First-principles data

amorphous Ta2O5 with 4.7 OH per nm², reaction O-H* + Ru(dmbd)(CO)3 → O-Ru(CO)3(dmbd·H)* (Ru(dmbd)(CO)3 = tricarbonyl(2,3-dimethylbutadiene)ruthenium), 1.27 nm² cell, gas at 10 Pa | transition-state theory on ωB97M-V//r2SCAN+rVV10 (remark: r2SCAN+rVV10 missed its lab check on sticking probabilities; a lower path may exist; one patch of a glass that a learned potential made; the slab has a lower form) | Arrhenius activation energy E_a with the adsorbed state as initial state, T = 250 °C 0.84 eV | log k (base 10, k in s⁻¹) for the surface reaction from the adsorbed state at 250 °C 3.8 | log10 of the rate constant of the reverse reaction in s⁻¹ at 250 °C 4.4 | log₁₀ of the forward reaction rate per surface site (s⁻¹) at 250 °C, back reaction ignored 0.2
bare Ru(0001), reaction Ru(EtCp)(NC4H4) → Ru(EtCp)* + NC4H4* (Ru(EtCp)(NC4H4) = (ethylcyclopentadienyl)(pyrrolyl)ruthenium) at a full inhibitor layer of bis(dimethylamino)dimethylsilane (bound by SiMe2(NMe2)2 → SiC6H17N2* + ½ H2; 1.9 per nm²), less one molecule per cell,, 1.57 nm² cell, gas at 10 Pa | transition-state theory on optB88-vdW//r2SCAN+rVV10 (remark: not checked against measurements; an unconfirmed saddle; with estimated vibrations) | Arrhenius activation energy E_a with the adsorbed state as initial state, T = 250 °C 1.42 eV | log k (base 10, k in s⁻¹) for the surface reaction from the adsorbed state at 250 °C -0.6 | log10 of the rate constant of the reverse reaction in s⁻¹ at 250 °C -9.4 | lg of the reactive collision probability at the surface at 250 °C -3.2
a-Si₃N₄ with 4.3 NH₂/nm² and 4.3 NH/nm², reaction N-H* + Ru(dmpd)2 → N-Ru(dmpd)* + Hdmpd (Ru(dmpd)2 = bis(2,4-dimethylpentadienyl)ruthenium) at a full inhibitor layer of acetylacetone (enol) (bound by Hacac + NH2* → C5H7O2* + NH3; 3.4 per nm²), less one molecule per cell,, supercell area 1.16 nm², p_gas = 10 Pa | transition-state theory on ωB97M-V//r2SCAN+rVV10 (remark: not checked against measurements; a higher saddle may lie on the way; its edge-sharing tetrahedra may be unusually reactive; one patch of a glass that a learned potential made; the slab has a lower form; with estimated vibrations) | Arrhenius activation energy E_a with the adsorbed state as initial state, T = 250 °C 2.72 eV | log k (base 10, k in s⁻¹) for the surface reaction from the adsorbed state at 250 °C -13.3 | log10 of the rate constant of the reverse reaction in s⁻¹ at 250 °C 12.5 | lg of the reactive collision probability at the surface at 250 °C -24.0
amorphous SiO₂ with 4.1 OH/nm², reaction O-H* + HfCp(NMe2)3 → O-Hf(C5H5)(NMe2)2* + HNMe2 (HfCp(NMe2)3 = (cyclopentadienyl)tris(dimethylamido)hafnium) at a full inhibitor layer of butyl(dimethylamino)dimethylsilane (bound by SiMe2(nBu)(NMe2) + H* → SiC6H15* + C2H7N; 2.1 per nm²), supercell area 1.45 nm², p_gas = 10 Pa | transition-state theory on ωB97M-V//r2SCAN+rVV10 (remark: not checked against measurements; an unconfirmed saddle; one patch of a glass that a learned potential made; the slab has a lower form; with estimated vibrations) | Arrhenius activation energy E_a with the adsorbed state as initial state, T = 250 °C 0.93 eV | log k (base 10, k in s⁻¹) for the surface reaction from the adsorbed state at 250 °C 2.0 | lg of the reactive collision probability at the surface at 250 °C -9.4
amorphous TiO₂ with 4.1 OH/nm², reaction O-H* + MoCl5 → O-MoCl4* + HCl, supercell area 1.46 nm², p_gas = 10 Pa | transition-state theory on optB88-vdW//r2SCAN+rVV10 (remark: r2SCAN+rVV10 missed its lab check on sticking probabilities; includes a surface proton's move; one patch of a glass that a learned potential made; with estimated vibrations) | Arrhenius activation energy E_a with the adsorbed state as initial state, T = 250 °C 0.50 eV | log k (base 10, k in s⁻¹) for the surface reaction from the adsorbed state at 250 °C 7.9
bare W(110), reaction HfCl4 → HfCl3* + Cl* at a full inhibitor layer of trichloro(propyl)silane (bound by Si(nPr)Cl3 → SiC3H7* + 3 Cl*; 1.3 per nm²), less one molecule per cell,, 1.48 nm² cell, gas at 10 Pa | transition-state theory on optB88-vdW//r2SCAN+rVV10 (remark: not checked against measurements; with estimated vibrations) | Arrhenius activation energy E_a with the adsorbed state as initial state, T = 250 °C 0.36 eV | log k (base 10, k in s⁻¹) for the surface reaction from the adsorbed state at 250 °C 9.6 | log10 of the rate constant of the reverse reaction in s⁻¹ at 250 °C 9.8 | log₁₀ of the forward reaction rate per surface site (s⁻¹) at 250 °C, back reaction ignored 4.1
amorphous HfO₂ with 6.7 OH/nm², reaction O-H* + HfCpCl3 → O-HfCl3* + CpH (HfCpCl3 = trichloro(cyclopentadienyl)hafnium) at a full inhibitor layer of bis(dimethylamino)dimethylsilane (bound by SiMe2(NMe2)2 + H* → SiC4H12N* + C2H7N; 1.7 per nm²), less one molecule per cell,, supercell area 1.19 nm², p_gas = 10 Pa | transition-state theory on optB88-vdW//r2SCAN+rVV10 (remark: not checked against measurements; a higher saddle may lie on the way; an unconfirmed saddle; one patch of a glass that a learned potential made; other bonds change too; with estimated vibrations) | Arrhenius activation energy E_a with the adsorbed state as initial state, T = 250 °C 0.46 eV | log k (base 10, k in s⁻¹) for the surface reaction from the adsorbed state at 250 °C 8.6 | lg of the reactive collision probability at the surface at 250 °C -0.1
amorphous Al2O3 with 7.2 OH per nm², reaction [C2H5S]* + MoCl5 → Cl* + [C2H5S]MoCl4 at a full inhibitor layer of ethanethiol (bound by EtSH + OH* → C2H5S* + H2O; 4.5 per nm²), 1.11 nm² cell, gas at 10 Pa | transition-state theory on rev-vdW-DF2//r2SCAN+rVV10 (remark: not checked against measurements; from a constrained structure, not a true saddle; one patch of a glass that a learned potential made; the slab has a lower form; with estimated vibrations) | Arrhenius activation energy E_a with the adsorbed state as initial state, T = 400 °C 0.41 eV | log k (base 10, k in s⁻¹) for the surface reaction from the adsorbed state at 400 °C 10.2 | log10 of the rate constant of the reverse reaction in s⁻¹ at 400 °C 10.0 | lg of the reactive collision probability at the surface at 400 °C -2.2